DFT results

Q: What does EAM (force field) give for CoPtCu2 (P4mm)?
A: The elastic constant C44 is 83.85 GPa, the Poisson's ratio (Hill average) is 0.348, the longitudinal speed of sound in a polycrystal is 4.085 km/s, the transverse speed of sound in a polycrystal is 1.974 km/s and the elastic Debye temperature is 287.4 K.

Task: estimate the PBEsol+DMFT result for neutral antisite Sn on the Fe sublattice in LiNbFeSn (F-43m, No. 216) (calculated in a cell of 32 atoms).
Answer: largest lasting moment of a d shell in the paramagnet 0.311 μB and largest instantaneous moment of a d shell 1.806 μB

Task: estimate the PET-OMat-S (machine-learned potential) result for Ca4Mg (I4/m, No. 87).
Answer: volume 38.0 Å³/atom

Task: estimate the r2SCAN+D3(BJ) result for Se substituting for As in AsP3 (R3m, No. 160) (substitution level 1/16) (remark: doubtful: it includes the strain energy of another functional's geometry).
Answer: substitution energy 0.94 eV

Task: estimate the rev-vdW-DF2 result for BN (boron nitride) (P-6m2, No. 187).
Answer: elastic constant C44 6.17 GPa and Poisson's ratio (Hill average) 0.221
As measured, BN (cubic, F-43m) has a Poisson's ratio of 0.12.

Q: What does r2SCAN give for the (101) face of Ti3Ru2 (P4/mmm, No. 123) (9.0 Å thick)?
A: The mean distance to the nearest neighbour is 2.551 Å, the distance between the film's outermost nuclei is 8.238 Å and the shortest distance between two atoms is 2.393 Å.

Q: What does PBEsol give for a neutral missing Ti atom in ZrTi2TaGe2 (P4mm, No. 99) (calculated in a cell of 24 atoms)?
A: The density of states within about 0.4 eV of the Fermi level is 0.760 states/eV per atom.

Task: estimate the HSE06 result for the (101) face of ordered In0.5Ga0.5Te (I4/mcm, No. 140) (13.0 Å thick) (remark: doubtful: it includes the strain energy of another functional's geometry).
Answer: surface energy 0.32 J/m2